Calculated properties

According to GGA-PBE, HgIn$_{2}$Se$_{4}$ (mercury indium selenide) (I-4, #82) (-0.75% (001) biaxial strain) has a perpendicular strain ε$_{⊥}$ along the (001) normal of 0.774 %.
According to GGA-PBEsol, intermetallic MnFeNi$_{2}$ (I-4m2, #119) (+3.6% (001) biaxial strain) (remark: not the ground state) has a perpendicular strain ε$_{⊥}$ along the (001) normal of -4.803 %.
At the r²SCAN level, Sc$_{2}$AsPO$_{8}$ (I-4m2, #119) (-1.5% (001) biaxial strain) shows a perpendicular strain ε$_{⊥}$ along the (001) normal of 0.972 %.
At the r²SCAN level, epsilon-TiH$_{2}$ (I4/mmm, #139) (+0.8% (001) biaxial strain) shows a perpendicular strain ε$_{⊥}$ along the (001) normal of -0.909 %.
At the r²SCAN level, YSc$_{2}$InN$_{4}$ (yttrium scandium indium nitride) (I-4m2, #119) (+0.75% (001) biaxial strain) shows a perpendicular strain ε$_{⊥}$ along the (001) normal of -0.502 %.
At the GGA-PBEsol level, CoPt2Ni3Si6 (P4mm) (+0.5% biaxial strain in the (001) plane) shows a perpendicular strain ε$_{⊥}$ along the (001) normal of -0.312 %.
According to GGA-PBEsol, SrHfBi2Sb4 (P4/mmm) (+2% biaxial strain in the (001) plane) has a perpendicular strain ε$_{⊥}$ along the (001) normal of -2.739 %.
According to GGA-PBEsol, Cu$_{4}$CdZnSn$_{2}$S$_{8}$ (P-42m, #111) (+0.5% (001) biaxial strain) has a perpendicular strain ε$_{⊥}$ along the (001) normal of -0.648 %.
According to r²SCAN, SrPbTi$_{2}$O$_{6}$ (strontium lead titanium oxide) (P4/mmm, #123) (-3% (001) biaxial strain) has a perpendicular strain ε$_{⊥}$ along the (001) normal of 2.344 %.
According to GGA-PBE, intermetallic Sr$_{2}$CdAlBi$_{4}$ (I-4m2, #119) (-3% (001) biaxial strain) has a perpendicular strain ε$_{⊥}$ along the (001) normal of 4.213 %.
At the GGA-PBEsol level, ordered Hf$_{0.5}$Zr$_{0.5}$O$_{2}$ (P-4m2, #115) (-0.8% (001) biaxial strain) shows a perpendicular strain ε$_{⊥}$ along the (001) normal of 0.357 %.
According to GGA-PBEsol, FeNi$_{2}$Ge (iron nickel germanide) (P4/mmm, #123) (+1% (001) biaxial strain) (remark: not the ground state) has a perpendicular strain ε$_{⊥}$ along the (001) normal of -0.952 %.
According to LDA, La$_{2}$AuCoSb$_{4}$ (lanthanum gold cobalt antimonide) (P-4m2, #115) (+1.5% (001) biaxial strain) has a perpendicular strain ε$_{⊥}$ along the (001) normal of -2.005 %.
According to GGA-PBE, Na4AsBr (I4/mmm) (-1% biaxial strain in the (001) plane) has a perpendicular strain ε$_{⊥}$ along the (001) normal of 0.199 %.
At the GGA-PBEsol level, scheelite HfGeO$_{4}$ (-1.5% (001) biaxial strain) shows a perpendicular strain ε$_{⊥}$ along the (001) normal of 1.285 %.
At the LDA level, rutile GeO2 (P42/mnm) (+0.8% biaxial strain in the (001) plane) shows a perpendicular strain ε$_{⊥}$ along the (001) normal of -0.488 %.
According to GGA-PBEsol, rutile SnO$_{2}$ (P4$_{2}$/mnm, #136) (+2% (001) biaxial strain) has a perpendicular strain ε$_{⊥}$ along the (001) normal of -1.298 %.
According to GGA-PBE, ordered Zr$_{0.75}$Ti$_{0.25}$O$_{2}$ (I-42m, #121) (+1% (001) biaxial strain) has a perpendicular strain ε$_{⊥}$ along the (001) normal of -0.627 %.
At the LDA level, intermetallic Ag$_{3}$In$_{4}$ (I4/mmm, #139) (+3% (001) biaxial strain) shows a perpendicular strain ε$_{⊥}$ along the (001) normal of -3.414 %.
According to GGA-PBEsol, GeSi9 (I-4) (-0.8% biaxial strain in the (001) plane) has a perpendicular strain ε$_{⊥}$ along the (001) normal of 0.623 %.
According to GGA-PBE, Pb$_{2}$AlTaO$_{6}$ (lead aluminum tantalum oxide) (P4/mmm, #123) (+1% (001) biaxial strain) has a perpendicular strain ε$_{⊥}$ along the (001) normal of -0.806 %.
At the r2SCAN+D3(BJ) level, HgBr$_{2}$ (mercury bromide) (P4$_{2}$/nmc, #137) (-3% (001) biaxial strain) shows a perpendicular strain ε$_{⊥}$ along the (001) normal of 4.997 %.
According to GGA-PBE, YBaCuFeO$_{5}$ (P4mm, #99) (-1% (001) biaxial strain) (remark: doubtful) has a perpendicular strain ε$_{⊥}$ along the (001) normal of 1.346 %.
At the r²SCAN level, famatinite Cu$_{3}$SbS$_{4}$ (+1.5% (001) biaxial strain) shows a perpendicular strain ε$_{⊥}$ along the (001) normal of -1.954 %.
At the GGA-PBEsol level, Tl$_{2}$MnGeTe$_{4}$ (I-42m, #121) (-1.2% (001) biaxial strain) shows a perpendicular strain ε$_{⊥}$ along the (001) normal of 0.823 %.
According to GGA-PBEsol, Co$_{2}$Ni$_{3}$Si$_{10}$ (cobalt nickel silicide) (I4/mmm, #139) (-3% (001) biaxial strain) has a perpendicular strain ε$_{⊥}$ along the (001) normal of 3.669 %.
According to GGA-PBE, CdFeTe$_{2}$ (cadmium iron telluride) (P-4m2, #115) (+3% (001) biaxial strain) has a perpendicular strain ε$_{⊥}$ along the (001) normal of -4.075 %.
According to GGA-PBE, Ta$_{5}$Ge$_{3}$ (tantalum germanide) (I4/mcm, #140) (-0.75% (001) biaxial strain) has a perpendicular strain ε$_{⊥}$ along the (001) normal of 0.643 %.
According to GGA-PBEsol, Al$_{2}$GaBAs$_{4}$ (P-42m, #111) (+1.2% (001) biaxial strain) has a perpendicular strain ε$_{⊥}$ along the (001) normal of -1.043 %.
At the GGA-PBEsol level, ordered Mg$_{0.25}$Zn$_{0.75}$O (I-42m, #121) (-1.2% (001) biaxial strain) shows a perpendicular strain ε$_{⊥}$ along the (001) normal of 1.811 %.
According to GGA-PBE, L10 PtZn (-1.2% (001) biaxial strain) has a perpendicular strain ε$_{⊥}$ along the (001) normal of 1.833 %.
At the GGA-PBEsol level, Zr3Ga2 (P4/mbm) (-1.5% biaxial strain in the (001) plane) shows a perpendicular strain ε$_{⊥}$ along the (001) normal of 1.540 %.